Within DD-RSH-CAM, Bi on Ga's site in zinc-blende GaAs in F-43m (remark: spin-orbit coupling matters here, and is left out) is found to have a transition level above valence band (+2/+1) of 0.42 eV, a transition level below conduction band (+2/+1) of 1.15 eV, a transition level above valence band (+1/0) of 0.83 eV and a transition level below conduction band (+1/0) of 0.74 eV.
The carbon–carbon complex (C_O–C_O) in ferroelectric orthorhombic HfO₂ (lowest-energy configuration for each charge state) was studied in HSE06 (remark: not checked against measurements), where its transition level above valence band (+2/+1) equals 3.40 eV, its pressure coefficient of the transition level's height above the valence band (+2/+1) equals -8 meV/GPa and its pressure coefficient of the transition level's depth below the conduction band (+2/+1) equals 17 meV/GPa.
Substitutional calcium on the zirconium site in monoclinic ZrO₂ in P2₁/c (total magnetic moment 1 μB for q = -1 and 0 μB for q = -2) was studied in r2SCAN (remark: one charge is never the lowest (negative U); this method missed its lab check), where its transition level above valence band (-1/-2) equals 0.24 eV and its transition level below conduction band (-1/-2) equals 3.91 eV.
Experiment gives Ge (Fd-3m) a defect level above the valence band of 0.028 eV (for Ti, single acceptor 0/-, substitutional, corrected for Poole-Frenkel effect, DLTS). Titanium at a substitutional site in diamond-cubic Ge (total magnetic moment 0 μB for q = 0 and 1 μB for q = -1) was studied in HSE06, where its transition level above valence band (0/-1) equals 0.37 eV and its transition level below conduction band (0/-1) equals 0.42 eV.
Interstitial As in HfZrO4 in P21 (an ordered alloy) was studied in HSE06 (remark: a lower state may be missing; the guest may have taken a host atom's site; the host's gap may be too narrow; this method missed its lab check), where its transition level above valence band (-1/-3) equals 3.84 eV and its transition level below conduction band (-1/-3) equals 1.91 eV.
Within r²SCAN+rVV10+SOC, Co adsorbed on free-standing single-layer 2H-WS₂ (remark: such values missed their lab check) is found to have a transition level above valence band (+1/0) of 0.65 eV, a transition level below conduction band (+1/0) of 1.06 eV, a transition level relative to the vacuum level (+1/0) of -5.08 eV, a transition level above valence band (0/-1) of 1.58 eV, a transition level below conduction band (0/-1) of 0.13 eV and a transition level relative to the vacuum level (0/-1) of -4.14 eV.
a vanadium-for-hafnium substitution in an isolated 1T-phase HfSe₂ monolayer was studied in HSE06 (remark: a shallow level, mostly set by the cell's size; depends on the cell's size; such values missed their lab check), where its transition level above valence band (0/-1) equals 0.21 eV, its transition level below conduction band (0/-1) equals 1.15 eV and its transition level relative to the vacuum level (0/-1) equals -5.93 eV.
Within G0W0@r²SCAN + r²SCAN relaxation energies, substitutional niobium on the magnesium site in periclase (MgO) (remark: less sure for a partly filled d or f shell; an unsure finite-size correction; the host's gap may be too narrow; not converged with the cell's size; not checked against measurements) is found to have a transition level above valence band (+3/+2) of 3.27 eV.
Within HSE06, Ge on S's site in free-standing monolayer 1T-HfS2 (remark: a shallow level, mostly set by the cell's size; depends on the cell's size; a charge is only barely stable; such values missed their lab check) is found to have a transition level above valence band (+2/+1) of 1.55 eV, a transition level below conduction band (+2/+1) of 0.63 eV and a transition level relative to the vacuum level (+2/+1) of -5.50 eV.
Within r²SCAN+rVV10+SOC, an adatom of Mg on free-standing monolayer 2H-WSe2 (remark: such values missed their lab check) is found to have a transition level above valence band (+1/0) of 0.49 eV, a transition level below conduction band (+1/0) of 0.92 eV and a transition level relative to the vacuum level (+1/0) of -4.60 eV.
Experiment gives SiC (4H, P63mc) a defect level above the valence band of 0.75 eV (for Er, donor, DLTS). Experiment gives SiC (6H, P63mc) a defect level above the valence band of 0.78 eV (for Er, donor, DLTS). Substitutional erbium on the silicon site in 3C-SiC was studied in r²SCAN with HSE06 band edges (remark: this method missed its lab check; 4f levels left out), where its transition level above valence band (+1/0) equals 0.50 eV, its transition level below conduction band (+1/0) equals 1.72 eV, its transition level above valence band (0/-1) equals 1.09 eV and its transition level below conduction band (0/-1) equals 1.14 eV.
Within r2SCAN, the oxygen–silicon complex (Oᵢ–Si_Al) in alpha-Al₂O₃ (lowest-energy configuration for each charge state) (remark: not checked against measurements) is found to have a transition level above valence band (-1/-3) of 6.58 eV, a pressure coefficient of the transition level's height above the valence band (-1/-3) of 43 meV/GPa and a pressure coefficient of the transition level's depth below the conduction band (-1/-3) of 7 meV/GPa.
Within DD-r²SCAN, Cr on Ga's site in InGaZnO4 in P2/m (with its cations ordered, net spin 2 μB at charge +1 and 3 μB at charge 0) is found to have a transition level above valence band (+1/0) of 2.24 eV and a transition level below conduction band (+1/0) of 1.85 eV.
Within r²SCAN+rVV10 on r²SCAN geometries, an Zn atom inserted into amorphous ZrO₂ (averaged over the lowest-energy site in each cell) (remark: not checked against measurements; a learned potential made the glass; charge or spin leaves the guest in some cells; a charge between them is left out, as it didn't stay on the guest) is found to have a transition level above valence band (+2/0) of 3.36 eV.
An interstitial hydrogen atom in CuAu-ordered AlGaAs₂ in P4̄m2 (alloy with an ordered atomic arrangement) was studied in HSE06 (remark: a lower state may be missing), where its transition level above valence band (+1/-1) equals 0.90 eV and its transition level below conduction band (+1/-1) equals 0.94 eV.
Substitutional manganese on the gallium site in corundum-type Ga₂O₃ was studied in DD-RSH-CAM (remark: not converged with the cell's size; less sure for a partly filled d or f shell; the carriers may be the host's own; a charge may not be stable; the host's gap may be too wide; this method missed its lab check), where its transition level above valence band (+3/+2) equals 0.85 eV, its transition level below conduction band (+3/+2) equals 5.05 eV, its transition level above valence band (+2/+1) equals 1.09 eV and its transition level below conduction band (+2/+1) equals 4.82 eV.